Calculated properties

r²SCAN predicts that PdZn3(111) (No. 221) (film 8.8 angstroms in thickness) has a mean nearest-neighbor separation of 2.638 Å, a film thickness (nucleus to nucleus) of 6.824 Å and a minimum distance between any two atoms of 2.593 Å.
HSE predicts that RbAu2PSe4(010) (No. 23) (film 8.0 angstroms in thickness) has a mean nearest-neighbor separation of 2.452 Å, a film thickness (nucleus to nucleus) of 7.116 Å and a minimum distance between any two atoms of 2.224 Å.
HSE06+D3 gives a 2D sheet of Hf2S3Te (No. 12) (3L) a mean nearest-neighbor separation of 2.583 Å, a height difference Δz between the highest and lowest atoms of 15.96 Å and an average interlayer spacing of 6.341 Å.
r²SCAN gives InAlPAs(100) (No. 31) (film 10.2 angstroms in thickness) a mean nearest-neighbor separation of 2.414 Å, a film thickness (nucleus to nucleus) of 8.673 Å and a minimum distance between any two atoms of 2.307 Å.
r²SCAN gives the (11-20) surface of Co3PdNi2 (P3m1) (5.1 Å film) a mean nearest-neighbor separation of 2.382 Å, a film thickness (nucleus to nucleus) of 4.301 Å and a minimum distance between any two atoms of 2.314 Å.
r²SCAN predicts that In4GaAs4Sb(100) (No. 119) (film 8.6 angstroms in thickness) has a mean nearest-neighbor separation of 2.598 Å, a film thickness (nucleus to nucleus) of 7.366 Å and a minimum distance between any two atoms of 2.437 Å.
HSE predicts that the (100) surface of CdZn4SeTe4 (Imm2) (6.4 Å film) has a mean nearest-neighbor separation of 2.561 Å, a film thickness (nucleus to nucleus) of 4.669 Å and a minimum distance between any two atoms of 2.397 Å.
r²SCAN gives Sc2FeSi2(010) (No. 12) (film 3.9 angstroms in thickness) a mean nearest-neighbor separation of 2.376 Å, a film thickness (nucleus to nucleus) of 2.612 Å and a minimum distance between any two atoms of 2.225 Å.
r²SCAN predicts that the (110) surface of SrGa2Al (Pnma) (9.1 Å film) has a mean nearest-neighbor separation of 2.710 Å, a film thickness (nucleus to nucleus) of 8.599 Å and a minimum distance between any two atoms of 2.473 Å.
r²SCAN predicts that Hf4AuGeN2(11-20) (No. 187) (film 6.4 angstroms in thickness) has a mean nearest-neighbor separation of 2.268 Å, a film thickness (nucleus to nucleus) of 5.345 Å and a minimum distance between any two atoms of 2.054 Å.
HSE predicts that the (110) surface of SrPb2F6 (Immm) (10.1 Å film) has a mean nearest-neighbor separation of 2.479 Å, a film thickness (nucleus to nucleus) of 8.214 Å and a minimum distance between any two atoms of 2.457 Å.
r²SCAN predicts that ZrTiPd(100) (No. 129) (film 7.9 angstroms in thickness) has a mean nearest-neighbor separation of 2.716 Å, a film thickness (nucleus to nucleus) of 6.271 Å and a minimum distance between any two atoms of 2.580 Å.